First-principles data

Pb4SSe2Te (space group P4mm) was studied in LDA (remark: doubtful: the gap is so narrow that the bands may be inverted), where its conduction-band effective mass equals 0.30 m0.